Calculated properties

PET-MAD-S 1.6 (machine-learned potential) run on C15 TaV2 finished: formation energy per atom = -0.12 eV/atom
GGA-PBEsol run on Sr2CaAl (space group P4mm, tetragonal) finished: Debye characteristic temperature from elastic data = 211.7 K
r²SCAN run on CsBrF2 (space group R-3m) finished: volume = 23.6 Å³/atom
GFN1-xTB (tight binding) run on WMo3Se8 (space group P-6m2), -1.5% uniaxial strain along [11-20] (remark: doubtful: it relaxed to a cell whose proportions differ from the given one's by over 8%) finished: minimum optical phonon frequency ω_min at the Γ point (imaginary modes negative) = 12.64 1/cm
r²SCAN run on InGaAlBSb4 (space group Pm, monoclinic) finished: formation energy per atom = 0.05 eV/atom
GGA-PBEsol run on ScZr3O (space group Pm-3m, cubic) finished: electron-phonon resistivity at 300 K = 37.0 μΩ-cm
r²SCAN run on NaLiZrSe3 (space group C2/m, monoclinic), +1.6% biaxial strain in the (001) plane, other dimensions held finished: theoretical band gap = 1.59 eV
HSE06+D3(BJ) run on WVS3Se (space group P3m1), +1% biaxial strain in the (0001) plane finished: volume = 17.3 Å³/atom